First-principles data

With r2SCAN+rVV10, we obtain for the band of the antisymmetric Si-C stretch of CH3 bonded to Si (mixed with the rock of CH3 bonded to Si; skeletal bend at Si bonded to two C, N and O; one mode per cell) at the reacting site before the step O-H* + O-SiMe2(NMe2)* → (O)2SiMe2* + HNMe2 (earlier: SiMe2(NMe2)2 binds at O-H and loses NMe2 as HNMe2) on amorphous InGaZnO4 with 6.9 OH per nm² (1.2 nm² cell) (remark: one small patch, and a learned potential made the glass) an average length of the stretching bonds of 1.856 Å, a longitudinal Cartesian force constant between the bonded atoms of 15.3 eV/Å² and a portion of the band attributable to the stated motion of 49 %. Calculations on the band of the N-H stretch of NH bonded to N and Ru (one mode per cell) at the reacting site after the step O-Ru(EtCp)* + N2H4 → O-Ru(NHNH2)* + EtCpH (earlier: Ru(EtCp)(dmpd) binds at O-H and loses dmpd as Hdmpd; dmpd = 2,4-dimethylpentadienyl) on hydroxylated α-cristobalite SiO2(101) (single silanols, 4.9 OH/nm²) (1.6 nm² cell) with rev-vdW-DF2 (remark: the product may have lower forms) yield an average length of the stretching bonds of 1.032 Å. With DFT (PBEsol), we obtain for the band of the Si-Cl stretch of Cl bonded to Si (one mode per cell) at the reacting site before the step Cl* + H* → HCl(g) (at two bonded surface atoms (Si-Cl and Ge-H)) on Si(110) covered with hydrogen except at the reacting site (1.3 nm² cell) an average length of the stretching bonds of 2.093 Å. With r2SCAN+rVV10, we obtain for the band of the Hf-N stretch of N bonded to two C and Hf (mixed with the torsion of CH3 bonded to N; one mode per cell) at the reacting site after the step SiMe2(NMe2)2 → SiMe2(NMe2)* + NMe2* on bare monoclinic HfO2(-111) (1.3 nm² cell) (remark: the product may have lower forms) an average length of the stretching bonds of 2.080 Å and a longitudinal Cartesian force constant between the bonded atoms of 12.4 eV/Å². Calculations on the band of the symmetric N-H stretch of NH2 bonded to Si (one mode per cell) at the reacting site before the step N-HfCl3* + N2H4 → N-HfCl2(NHNH2)* + HCl (earlier: HfCl4 binds at N-H and loses Cl as HCl) on β-Si3N4(0001) with 6.0 NH2/nm² and 6.0 NH/nm² (1.5 nm² cell) with DFT (PBEsol) yield an average length of the stretching bonds of 1.019 Å. Calculations on the band of the antisymmetric Hf-O stretch of O bonded to two Al and Hf (mixed with the bend of OH bonded to two Al; skeletal bend at Al bonded to six O; the lower in wavenumber of 2 such; one mode per cell) at the reacting site after the step O-H* + (O)2HfCl2* → (O)3HfCl* + HCl (earlier: HfCl4 binds at O-H and loses Cl as HCl, then the grafted group loses Cl as HCl to another O-H) on hydroxylated α-Al2O3(0001), with 15.3 bridging OH per nm² (1.4 nm² cell) with DFT (PBEsol) (remark: the product may have lower forms) yield an average length of the stretching bonds of 1.923 Å. Calculations on the band of the O-H stretch of weakly hydrogen-bonded OH bonded to two Ir (one mode per cell) at the reacting site after the step RuCp2 → C10H9Ru* + H* (RuCp2 dissociates at a C-H bond of a ring) on Ir(111) surface with a (2×2) overlayer of O in fcc hollows at 0.25 ML coverage (1.0 nm² cell) with rev-vdW-DF2 (remark: the product may have lower forms) yield an average length of the stretching bonds of 1.004 Å. With DFT (PBEsol), we obtain for the band of the Mo-F stretch of F bonded to Mo and W (mixed with the W-F stretch of F bonded to Mo and W; 2 modes per cell) at the reacting site after the step WF4* → WF3* + F* (earlier: WF6 dissociates at its bond to F, then the fragment gives F to the face) on Mo(110) (clean) (1.1 nm² cell) (remark: the product may have lower forms) an average length of the stretching bonds of 2.150 Å. With DFT (PBEsol), we obtain for the band of the free S-H stretch of hydrogen-bonded SH2 bonded to Zn (one mode per cell) at the reacting site before the step S-H* + HfCl4 → S-HfCl3* + HCl on sphalerite-type ZnS(110) with a 2:1 mix of molecular and dissociated (SH + H) H2S, totaling one molecule per surface Zn (1.2 nm² cell) an average length of the stretching bonds of 1.360 Å. Calculations on the band of the symmetric Ru-C stretch of CH bonded to two C and Ru (one mode per cell) at the reacting site after the step RuCp2 → Ru(C5H5)* + C5H5* on bare Cu(111) (0.9 nm² cell) with DFT (PBEsol) (remark: the product may have lower forms) yield an average length of the stretching bonds of 2.146 Å. With r2SCAN+rVV10, we obtain for the band of the Mg-N stretch of N bonded to two C and Mg (mixed with the skeletal bend at N bonded to two C and Mg; motion of the slab's own bonds; one mode per cell) at the reacting site after the step SiMe3(NMe2) → SiMe3* + NMe2* on bare MgO(100) surface with no adsorbates (1.4 nm² cell) (remark: the product may have lower forms) an average length of the stretching bonds of 2.076 Å and a longitudinal Cartesian force constant between the bonded atoms of 5.3 eV/Å². Calculations on the band of the antisymmetric C-H stretch of CH3 bonded to Si (6 modes per cell) at the reacting site after the step SiMe3(NMe2) → SiMe3* + NMe2* on bare InAs(110) surface with no adsorbates (1.6 nm² cell) with r2SCAN+rVV10 (remark: the product may have lower forms) yield an average length of the stretching bonds of 1.095 Å and a longitudinal Cartesian force constant between the bonded atoms of 29.9 eV/Å². With rev-vdW-DF2, we obtain for the band of the symmetric N-C stretch of CH3 bonded to N (3 modes per cell) at the reacting site after the step O-H* + Hf(NMe2)4 → O-Hf(NMe2)3* + HNMe2 on Ge(100)-(2×1) with 0.5 ML OH and 0.5 ML H (one of each on every dimer, OH all on one side of the row) (1.3 nm² cell) (remark: the product may have lower forms) an average length of the stretching bonds of 1.457 Å. With r2SCAN+rVV10, we obtain for the band of the symmetric Ti-O stretch of O bonded to three Ti (the lower in wavenumber of 2 such; 7 modes per cell) on O-capped TiN(111), 1 ML O at next-layer N sites, H on one O in three (0.9 nm² cell) (remark: an idealized termination) an average length of the stretching bonds of 1.970 Å and a longitudinal Cartesian force constant between the bonded atoms of 4.7 eV/Å². Calculations on the band of the O-H stretch of weakly hydrogen-bonded OH bonded to Si (3 modes per cell) at the reacting site after the step O-H* + HfCl4 → O-HfCl3* + HCl on OH-terminated 4H-SiC(0001) (one OH per surface Si atom) (1.0 nm² cell) with r2SCAN+rVV10 (remark: an idealized termination; the product may have lower forms) yield an average length of the stretching bonds of 0.969 Å, a longitudinal Cartesian force constant between the bonded atoms of 46.6 eV/Å² and a H···O H-bond distance of 2.35 Å. Calculations on the band of the antisymmetric Mo-O stretch of O bonded to Mo and W (mixed with the W-O stretch of O bonded to Mo and W; one mode per cell) at the reacting site after the step MoO2Cl2 → MoO2Cl* + Cl* on m-WO3(001) surface without adsorbates (1.1 nm² cell) with DFT (PBEsol) (remark: the product may have lower forms) yield an average length of the stretching bonds of 1.814 Å. Calculations on the band of the C-H stretch of CH2 bonded to three Ru (the higher in wavenumber of 2 such; one mode per cell) at the reacting site after the step Me* → CH2* + H* (earlier: Me is adsorbed alone) on Ru(0001) (clean) (1.0 nm² cell) with r2SCAN+rVV10 (remark: the product may have lower forms) yield an average length of the stretching bonds of 1.097 Å and a longitudinal Cartesian force constant between the bonded atoms of 30.2 eV/Å².